Calculated properties

With DFT (r2SCAN), we obtain for a Ge3Ni2O8(100) slab (C2/m) (t_film = 4.7 Å) an ionization energy of 5.9 eV.
Calculations on Pd3Te4 (C2/m) with r²SCAN+SOC (remark: doubtful: it includes the strain energy of another functional's geometry) yield a formation energy of -0.3 eV per atom.
When bulk BMn (Pnma) is measured, the band gap is 0 eV (a metal, no gap). Calculations on a CrB-type BMn(001) slab (t_film = 4.4 Å) with HSEsol yield a calculated band gap of 0.0 eV.
With hybrid DFT (HSE06), we obtain for C3N3Nb2Zr4 (C2/m) a density of states within about 0.4 eV of the Fermi level of 0.209 states/eV per atom.
Calculations on an ε1-Cu3Ge(100) slab (t_film = 8.3 Å) with DFT (r2SCAN) yield a density of states within about 0.2 eV of the Fermi level of 0.258 states/eV per atom.
With DFT (r2SCAN), we obtain for a neutral vacancy on the platinum sublattice (V_Pt) (next to 4 Pt, 4 Ta and 4 Zn) in Pt4TaZn3 (P4/mmm) (cell size N_atoms = 32) a mean outward shift of the defect site's first shell of neighbours of -0.034 Å and a largest shift of a host atom of 0.065 Å.
With HISS, we obtain for an AgCl6CsTe(11-20) slab (P312) (t_film = 3.5 Å) (remark: doubtful: a missing or small moment may come from starting with too little spin, or none) a calculated smallest direct gap of 0.574 eV.
Calculations on Ge3Mo8Si3Ti2 (P1) with hybrid DFT (HSE06) yield a density of states within about 0.4 eV of the Fermi level of 0.426 states/eV per atom.
With DFT-PBEsol, we obtain for Al3In3P5Sb (P3m1) a density of states within about 0.4 eV of the Fermi level of 0.096 states/eV per atom.
With DFT (r2SCAN), we obtain for a copper substitutional on silver (Cu_Ag) in AgO2Sr (P4/mmm) (substituted fraction x = 1/8) a density of states within about 0.4 eV of the Fermi level of 0.142 states/eV per atom.
Calculations on CoF8Mg2Zn (P-1) with LDA+U (remark: doubtful: it includes the strain energy of another functional's geometry) yield an energy of mixing from Mg3CoF8 and Zn3CoF8 in the C2/m structure of 0.537 meV/atom.
Calculations on a 2D sheet of InScTe3 (Cmc2_1) (layer count 2) with DFT (r2SCAN) yield an electron affinity of 4.6 eV.
With hybrid DFT (HSE06), we obtain for CaGa4O7 (C2/c) a lattice constant a of 13.14 Å, a lattice constant b of 9.140 Å, a lattice constant c of 5.624 Å and a β of the conventional cell of 104.7 °.
With DFT (r2SCAN), we obtain for In6Y9Zr (P1) (two solute atoms far from each other) a shortest distance between the two Zr atoms of 5.754 Å.
With DFT (r2SCAN), we obtain for a neutral vacancy on the palladium sublattice (V_Pd) in Ga3Pd2RhSc3 (P-62m) (cell size N_atoms = 27) a density of states within about 0.4 eV of the Fermi level of 0.583 states/eV per atom.
With DFT (r2SCAN), we obtain for the (100) surface of MgHfZn (P4/nmm) (9.6 Å film) a work function of 3.5 eV.
With vdW-DF-C09, we obtain for a neutral Te vacancy in ScTeI (P3m1) (27-atom cell, from the pure elements) (remark: doubtful: it includes the strain energy of another functional's geometry) a formation energy of 3.7 eV.
Calculations on an AlRu4Ta3(11-20) slab (R-3m) (t_film = 4.4 Å) with hybrid DFT (HSE06) (remark: doubtful: it includes the strain energy of another functional's geometry) yield a surface energy of 2.5 J/m².
Calculations on the (10-10) surface of Sc3RuGa2Al3 (P-62m) (11.4 Å film) with HSEsol yield a calculated band gap of 0.0 eV.
With optPBE-vdW, we obtain for a (110) film of WTiO4 (about 7 Å thick ({100} on the underlying tetragonal axes), with Te for the outermost O) a work function of 4.7 eV.
With TASK, we obtain for CuPd8Si2 (Immm) a density of states within about 0.4 eV of the Fermi level of 0.401 states/eV per atom.
Calculations on purple gold (Al2Au) with DFT-PBEsol yield a density of states within about 0.4 eV of the Fermi level of 0.289 states/eV per atom.
Calculations on a copper substitutional on manganese (Cu_Mn) (9-fold site) in Ca2Mn2O2SSe (P1) (substituted fraction x = 1/8) with DD-RSH-CAM yield a calculated gap between filled and empty levels of 3.196 eV, a net spin moment of the cell of 4 μB and a largest spin moment on one atom of 4.257 μB.
With rev-vdW-DF2, we obtain for a neutral vacancy on the tin sublattice (V_Sn) (site 1 of 3) in CdO2Sn (P1) (24 atoms per supercell, pure elements as reference) a formation energy of 5.5 eV.